First-principles data

According to r2SCAN+DMFT at 600 K with a fixed double counting, paramagnetic, B3 Nb1 Ti1 [Cmcm] has a band gap of the paramagnetic state from DMFT of 0.0 eV, a DMFT mass enhancement of 1.09, a DMFT-calculated electronic heat capacity coefficient per f.u. of 1.7 mJ/(mol K²), a largest unscreened (instantaneous) local moment along one axis within DMFT of 1.68 μ_B and a maximum persistent local magnetic moment along one axis in the paramagnetic state (DMFT) of 0.05 μ_B. According to PBEsol+DMFT at 600 K, paramagnetic, Ruddlesden-Popper Sr2NdMn2O7 (double counting: following, bands: pbesol, kelvin: 600) (remark: 4f levels left out; 4f moments left out) has a band gap of the paramagnetic state from DMFT of 0.0 eV, a maximum persistent local magnetic moment along one axis in the paramagnetic state (DMFT) of 3.38 μ_B and a largest unscreened (instantaneous) local moment along one axis within DMFT of 3.556 μ_B.